r2SCAN meta-GGA run on Ti substituted for Si in the [11̄0]-tilt Σ9 (221) symmetric grain boundary of fluorite CoSi₂, A = 1.27 nm² per solute (remark: not checked against measurements) finished: ΔW_sep per solute atom (Rice-Wang), as-cleaved solute site, negative for embrittlement = 1.37 eV, change in ideal work of separation per area, solute remaining where cleavage leaves it = 0.17 J m-2, solute segregation energy to the free surface of CoSi₂, substitutional bulk reference, no migration to another surface site after cleavage (negative favours segregation) = 0.10 eV
DFT (PBEsol) run on hcp Ru (101̄1)[12̄10] symmetric tilt grain boundary containing Ar, A = 0.66 nm² per solute (remark: only its sign in r2SCAN was checked against measurements) finished: free-surface minus interface segregation energy per solute atom (Rice-Wang, negative = embrittling), with the most stable site on either fracture surface = -7.88 eV
DFT (PBEsol) run on interstitial N at the coincidence interface of Si-terminated CoSi2(111) with Ru(0001), one solute atom per 0.86 nm², matched at 7:13 surface cells, rotated by 5.2°, Ru strained by 2% and 2% (remark: the same calculation in r2SCAN missed its lab check; an idealized interface, with no sites tried inside the Ru; the conductor would break within itself first) finished: Rice-Wang change in work of separation per solute atom, solute on the CoSi₂ fracture surface (negative if embrittling) = -0.68 eV
r2SCAN meta-GGA run on V solute atom at the [001] symmetric tilt Σ5 (210) grain boundary in face-centred cubic Cu, A = 0.86 nm² per solute (remark: only its sign was checked against measurements) finished: ΔW_sep per solute atom (Rice-Wang), as-cleaved solute site, negative for embrittlement = 0.38 eV, change in ideal work of separation per area, solute remaining where cleavage leaves it = 0.07 J m-2
DFT (PBEsol) run on Ge at the Cu(111)/TaN(0001) coincidence interface with Ta-terminated WC-type TaN, one solute per 0.66 nm² of interface, lattice-matched at 4:3 surface cells with a 30° twist, mismatch strain of -0.6% and -0.6% taken up by TaN (remark: the same calculation in r2SCAN missed its lab check; an idealized interface, with no sites tried inside the TaN; the conductor would break within itself first) finished: solute-induced change in the work of separation per solute atom in the Rice-Wang model, solute on the Cu side after fracture (negative = embrittling) = -0.39 eV
r2SCAN meta-GGA run on Fe at the Σ5 (210)[001] symmetric tilt grain boundary in bcc Mo, one solute atom per 0.89 nm² (remark: only its sign was checked against measurements) finished: free-surface minus interface segregation energy per solute atom (Rice-Wang, negative = embrittling), with the most stable site on either fracture surface = -0.44 eV, ΔW_sep (solute at its lowest-energy fracture-surface site) = -0.08 J m-2
r2SCAN meta-GGA run on Ru substituting for Cu at the (211) twin boundary in θ-CuAl₂, A = 0.74 nm² per solute (remark: not checked against measurements) finished: free-surface minus interface segregation energy per solute atom (Rice-Wang, negative = embrittling), with the most stable site on either fracture surface = 0.02 eV, ΔW_sep (solute at its lowest-energy fracture-surface site) = 0.00 J m-2, surface segregation energy from a substitutional site in bulk CuAl₂, solute at its most stable site on either fracture surface (negative if bound) = -0.33 eV
DFT (PBEsol) run on Mg at the Mo(110)/TaN(0001) coincidence interface with Ta-terminated WC-type TaN, one solute per 1.05 nm² of interface, lattice-matched at 15:14 surface cells with a 0.4° twist, mismatch strain of 1.4% and -0.7% taken up by TaN (remark: the same calculation in r2SCAN missed its lab check; an idealized interface, with no sites tried inside the TaN) finished: Rice-Wang change in work of separation per solute atom, solute on the TaN fracture surface (negative if embrittling) = -1.51 eV
RPBE run on P-segregated W(001)/TiN(001) coincidence interface, one solute per 0.80 nm² of interface, lattice-matched at 8:9 surface cells with a 45° twist, mismatch strain of -0.2% and -0.2% taken up by TiN (remark: the same calculation in r2SCAN missed its lab check; an idealized interface, with no sites tried inside the TiN) finished: Rice-Wang change in work of separation per solute atom, solute on the TiN fracture surface (negative if embrittling) = 1.76 eV
RPBE run on Mn at the Mo(110)/TiN(111) coincidence interface with N-terminated TiN, one solute per 0.98 nm² of interface, lattice-matched at 14:13 surface cells with a 0.8° twist, mismatch strain of 0.2% and -2.7% taken up by TiN (remark: the same calculation in r2SCAN missed its lab check; an idealized interface, with no sites tried inside the TiN; the fracture surfaces are metastable) finished: Rice-Wang change in work of separation per solute atom, solute on the TiN fracture surface (negative if embrittling) = -1.47 eV
DFT (PBEsol) run on Si at the Ru(0001)/β-Si₃N₄(0001) coincidence interface, one solute per 1.58 nm² of interface, lattice-matched at 25:3 surface cells with a 30° twist, mismatch strain of 2.6% and 2.6% taken up by Si₃N₄ (remark: the same calculation in r2SCAN missed its lab check; an idealized interface, with no sites tried inside the Si3N4; the fracture surfaces are metastable; includes a transfer of charge that parted faces wouldn't have) finished: Rice-Wang change in work of separation per solute atom, solute on the Si₃N₄ fracture surface (negative if embrittling) = 1.39 eV
DFT (PBEsol) run on Ag substituting for Al at the Σ5 (310)[001] symmetric tilt grain boundary in L1_2-Al₃Sc, A = 1.06 nm² per solute (remark: not checked against measurements) finished: ΔW_sep per solute atom (Rice-Wang), as-cleaved solute site, negative for embrittlement = 0.48 eV
r²SCAN+rVV10 run on P at the coincidence interface of Ir(111) with two sheets of graphene, one solute atom per 0.83 nm², matched at 13:16 surface cells, rotated by 13.9°, graphene strained by -0.5% and -0.5% (remark: the same calculation in r2SCAN missed its lab check; an idealized interface, with no sites tried inside the graphene) finished: solute-induced change in the work of separation per solute atom in the Rice-Wang model, solute on the Ir side after fracture (negative = embrittling) = -1.30 eV, change in work of separation per unit area (solute on the Ir fracture surface) = -0.25 J m-2
DFT (PBEsol) run on N dopant at the coincident-lattice interphase boundary between Rh(111) and body-centred cubic Ta(110), solute coverage 1 atom per 0.75 nm², 6:5 coincidence cell, 19.5° rotation, Ta strained -0.4% and -2.4% (remark: the same calculation in r2SCAN missed its lab check; an idealized interface, with no sites tried inside the Ta; the conductor would break within itself first) finished: solute-induced change in the work of separation per solute atom in the Rice-Wang model, solute on the Rh side after fracture (negative = embrittling) = 1.32 eV
r2SCAN meta-GGA run on W substituting for Si at the coincidence interface of C54 TiSi2(001) with Si-terminated 3C-SiC(111), one solute atom per 0.59 nm², matched at 3:7 surface cells, rotated by 10.7°, SiC strained by 1.6% and 1%, with a the shortest axis and c the longest (remark: this method missed its lab check; an idealized interface, with no sites tried inside the SiC) finished: Rice-Wang change in work of separation per solute atom, solute on the TiSi₂ fracture surface (negative if embrittling) = 0.79 eV, ΔW_sep/A, solute on the TiSi₂ fracture surface = 0.21 J m-2
r2SCAN meta-GGA run on Ru on a Si site at the Σ5 (310)[001] symmetric tilt grain boundary of CaF2-type NiSi₂, A = 0.92 nm² per solute (remark: not checked against measurements; may depend strongly on the coverage; the fracture surfaces are metastable; the cut leaves faces that lie above the crystal's plain ones) finished: free-surface minus interface segregation energy per solute atom (Rice-Wang, negative = embrittling), with the most stable site on either fracture surface = 0.64 eV, ΔW_sep (solute at its lowest-energy fracture-surface site) = 0.11 J m-2, surface segregation energy from a substitutional site in bulk NiSi₂, solute at its most stable site on either fracture surface (negative if bound) = 0.20 eV
r2SCAN meta-GGA run on substitutional Cu on Ni sites at the NiAl(110)/3C-SiC(111) interface (Si-terminated SiC), one solute per 1.16 nm² of interface, lattice-matched at 10:14 surface cells with a 10.9° twist, mismatch strain of 1.4% and -0.6% taken up by SiC (remark: this method missed its lab check; an idealized interface, with no sites tried inside the SiC; includes a transfer of charge that parted faces wouldn't have) finished: Rice-Wang change in work of separation per solute atom, solute on the SiC fracture surface (negative if embrittling) = 1.01 eV, ΔW_sep/A, solute on the SiC fracture surface = 0.14 J m-2
RPBE run on Ag dopant at the coincidence-matched Ru(0001)–Ti(0001) heterointerface, solute coverage 1 atom per 1.01 nm², 16:13 coincidence cell, 13.9° rotation, Ti strained 2.2% and 2.2% (remark: the same calculation in r2SCAN missed its lab check; an idealized interface, with no sites tried inside the Ti; a lower structure may exist; the conductor would break within itself first) finished: solute-induced change in the work of separation per solute atom in the Rice-Wang model, solute on the Ti side after fracture (negative = embrittling) = -1.61 eV
RPBE run on Ag at the coincidence interface of Ir(111) with cubic (3C) SiC(111) terminated by Si, one solute per 0.77 nm² of interface, lattice-matched at 4:3 surface cells with a 30° twist, mismatch strain of 1.9% and 1.9% taken up by SiC (remark: the same calculation in r2SCAN missed its lab check; an idealized interface, with no sites tried inside the SiC; the conductor would break within itself first) finished: solute-induced change in the work of separation per solute atom in the Rice-Wang model, solute on the Ir side after fracture (negative = embrittling) = -0.51 eV
RPBE run on Pd segregant at the Ti-terminated Ir(111)/TiN(111) coincidence interface, one solute per 1.02 nm² of interface, lattice-matched at 16:13 surface cells with a 13.9° twist, mismatch strain of 0.8% and 0.8% taken up by TiN (remark: the same calculation in r2SCAN missed its lab check; an idealized interface, with no sites tried inside the TiN; the conductor would break within itself first) finished: solute-induced change in the work of separation per solute atom in the Rice-Wang model, solute on the Ir side after fracture (negative = embrittling) = -0.32 eV
DFT (PBEsol) run on Ge solute atom at the [001] symmetric tilt Σ5 (310) grain boundary in face-centred cubic Ir, A = 0.94 nm² per solute (remark: only its sign in r2SCAN was checked against measurements) finished: free-surface minus interface segregation energy per solute atom (Rice-Wang, negative = embrittling), with the most stable site on either fracture surface = -1.74 eV
RPBE run on Cl substituting for Si at the coincidence interface of tetragonal MoSi₂(110) with Ru(0001), solute coverage 1 atom per 1.24 nm², 7:19 coincidence cell, 4.2° rotation, Ru strained 1.6% and 1.3% (remark: the same calculation in r2SCAN missed its lab check; an idealized interface, with no sites tried inside the Ru; the conductor would break within itself first) finished: Rice-Wang change in work of separation per solute atom, solute on the MoSi₂ fracture surface (negative if embrittling) = -3.34 eV
r2SCAN meta-GGA run on substitutional Ti on the Mo sublattice at the (211) twin boundary in C11b MoSi₂, A = 0.85 nm² per solute (remark: not checked against measurements) finished: free-surface minus interface segregation energy per solute atom (Rice-Wang, negative = embrittling), with the most stable site on either fracture surface = -0.23 eV, ΔW_sep (solute at its lowest-energy fracture-surface site) = -0.04 J m-2, surface segregation energy from a substitutional site in bulk MoSi₂, solute at its most stable site on either fracture surface (negative if bound) = -0.82 eV
DFT (PBEsol) run on W at the coincidence interface of Rh(111) with N-terminated WC-type TaN(0001), one solute atom per 1.00 nm², matched at 16:13 surface cells, rotated by 13.9°, TaN strained by 1.5% and 1.5% (remark: the same calculation in r2SCAN missed its lab check; an idealized interface, with no sites tried inside the TaN; the fracture surfaces are metastable) finished: solute-induced change in the work of separation per solute atom in the Rice-Wang model, solute on the Rh side after fracture (negative = embrittling) = 0.00 eV
DFT (PBEsol) run on Ta substituting for Si at the coincidence interface of Si-terminated CoSi2(111) with Ta-terminated WC-type TaN(0001), one solute per 0.86 nm² of interface, lattice-matched at 7:12 surface cells with a 10.9° twist, mismatch strain of -2.2% and -2.2% taken up by TaN (remark: the same calculation in r2SCAN missed its lab check; an idealized interface, with no sites tried inside the TaN; the conductor would break within itself first) finished: Rice-Wang change in work of separation per solute atom, solute on the TaN fracture surface (negative if embrittling) = 4.07 eV
RPBE run on P segregant at the Ti-terminated Cu(111)/TiN(111) coincidence interface, one solute per 0.66 nm² of interface, lattice-matched at 4:3 surface cells with a 30° twist, mismatch strain of -2.4% and -2.4% taken up by TiN (remark: the same calculation in r2SCAN missed its lab check; an idealized interface, with no sites tried inside the TiN; the conductor would break within itself first) finished: Rice-Wang change in work of separation per solute atom, solute on the TiN fracture surface (negative if embrittling) = -1.33 eV
r2SCAN meta-GGA run on P-segregated Cu(111)/3C-SiC(1̄1̄1̄) coincidence interface, C-terminated, one solute per 0.72 nm² of interface, lattice-matched at 13:9 surface cells with a 13.9° twist, mismatch strain of -1.4% and -1.4% taken up by SiC (remark: this method missed its lab check; an idealized interface, with no sites tried inside the SiC) finished: solute-induced change in the work of separation per solute atom in the Rice-Wang model, solute on the Cu side after fracture (negative = embrittling) = -0.14 eV, change in work of separation per unit area (solute on the Cu fracture surface) = -0.03 J m-2
DFT (PBEsol) run on substitutional Ti on W sites at the WSi₂(110)/TaN(0001) interface (tetragonal WSi₂, Ta-terminated WC-type TaN), one solute per 0.71 nm² of interface, lattice-matched at 4:9 surface cells with a 0.2° twist, mismatch strain of 3.1% and 2.3% taken up by TaN (remark: the same calculation in r2SCAN missed its lab check; an idealized interface, with no sites tried inside the TaN; the conductor would break within itself first) finished: Rice-Wang change in work of separation per solute atom, solute on the WSi₂ fracture surface (negative if embrittling) = -0.44 eV
RPBE run on Cu_Si at the coincidence interface of Pnma NiSi(010) and WC-type TaN(0001) terminated by Ta, one solute per 1.42 nm² of interface, lattice-matched at 5:19 surface cells with a 7.4° twist, mismatch strain of 3.5% and -3% taken up by TaN (remark: the same calculation in r2SCAN missed its lab check; an idealized interface, with no sites tried inside the TaN; the conductor would break within itself first) finished: Rice-Wang change in work of separation per solute atom, solute on the NiSi fracture surface (negative if embrittling) = -0.41 eV
RPBE run on Co_Si at the (131) twin boundary in C54 TiSi₂, one solute per 0.73 nm² of boundary, lattice parameters ordered a < b < c (remark: not checked against measurements) finished: free-surface minus interface segregation energy per solute atom (Rice-Wang, negative = embrittling), with the most stable site on either fracture surface = 0.47 eV